First-principles data

Compound  Space group  Case  Theory  Remark  Result
GaTeCl  Pnnm  Te self-interstitial  r²SCAN+rVV10 with HSE06 band edges  further charges may be stable  unpaired electron number in the q = +4 state 0.00; unpaired electron number in the q = +3 state 1; unpaired electron number in the q = +2 state 0.00; unpaired electron number in the q = +1 state 1; unpaired electron number in the q = 0 state 0.00; unpaired electron number in the q = -2 state 0.00
stannic sulfide (SnS₂)  R3̄m  O atom occupying a S lattice site, 6c site (0, 0, 0.14)  r²SCAN+rVV10 with HSE06 band edges  -  unpaired electron number in the q = +1 state 1; unpaired electron number in the q = 0 state 0.00
dilithium cyanamide (Li₂CN₂)  I4/mmm  Zn atom occupying a Li lattice site  r²SCAN with HSE06 band edges  -  unpaired electron number in the q = +1 state 0.00; unpaired electron number in the q = 0 state 1; unpaired electron number in the q = -1 state 0.00
Ba4TiSb4  P42/nmc  O on Sb's site  r²SCAN+rVV10 with HSE06 band edges  -  unpaired electron number in the q = +1 state 0.00; unpaired electron number in the q = 0 state 1
Cd₄Al₆MoO₁₆  I4̄3m  H interstitial  r²SCAN with HSE06 band edges  -  unpaired electron number in the q = +1 state 0.00; unpaired electron number in the q = 0 state 1; unpaired electron number in the q = -1 state 0.00
CsSmSiS₄  P2₁2₁2₁  antisite Si on the S sublattice, site at 0.12 0.07 0.22, multiplicity 4, Wyckoff letter a  r²SCAN+rVV10 with HSE06 band edges  -  unpaired electron number in the q = +2 state 0.00; unpaired electron number in the q = +1 state 1; unpaired electron number in the q = 0 state 0.00; unpaired electron number in the q = -1 state 1; unpaired electron number in the q = -2 state 0.00
cristobalite-like germanium(IV) selenide  I4̄2d  Al atom occupying a Ge lattice site  r²SCAN+rVV10 with HSE06 band edges  further charges may be stable  unpaired electron number in the q = 0 state 1; unpaired electron number in the q = -1 state 0.00
M'-YTaO4  P2/c  interstitial Y  r²SCAN with HSE06 band edges  -  unpaired electron number in the q = +3 state 0.00; unpaired electron number in the q = +2 state 1; unpaired electron number in the q = +1 state 0.00; unpaired electron number in the q = 0 state 1; unpaired electron number in the q = -1 state 0.00
wolframite-type magnesium molybdate  P2/c  Mo self-interstitial  r²SCAN with HSE06 band edges  further charges may be stable  unpaired electron number in the q = +6 state 0.00; unpaired electron number in the q = +5 state 1; unpaired electron number in the q = +4 state 0.00; unpaired electron number in the q = +2 state 0.00; unpaired electron number in the q = +1 state 1; unpaired electron number in the q = 0 state 0.00
orthorhombic silver indium disulfide  -  antisite Ag on the In sublattice  r²SCAN with HSE06 band edges  -  unpaired electron number in the q = 0 state 0.00; unpaired electron number in the q = -1 state 1; unpaired electron number in the q = -2 state 0.00
YSc3O6  P21/m  Mg on Sc's site, site 2e at 0.45 0.25 0.33  r²SCAN with HSE06 band edges  -  unpaired electron number in the q = +1 state 0.00; unpaired electron number in the q = 0 state 1; unpaired electron number in the q = -1 state 0.00
TiGeO₄  Cmmm  Nb atom occupying a Ti lattice site  r²SCAN with HSE06 band edges  further charges may be stable  unpaired electron number in the q = +1 state 0.00; unpaired electron number in the q = 0 state 1